First-principles data

| formula | case | theory | d(Pt–F) for the bond broken by the reaction [Å] | Pt-F MBO (bond broken on reaction) | d(H–N) for the bond broken by the reaction [Å] | H-N MBO (bond broken on reaction) | platinum–nitrogen distance for the bond that the reaction forms [Å] | MBO of the Pt–N bond that forms in the reaction |
|---|---|---|---|---|---|---|---|---|
| exit-channel complex of the gas-phase protolysis PtF6 + (CH3)2NNH2 ⟶ Pt(CH3N(CH3)NH)F5 + HF | triplet | ωB97X-D3(BJ) | 3.69 | 0.02 | 2.77 | 0.00 | 2.03 | 0.69 |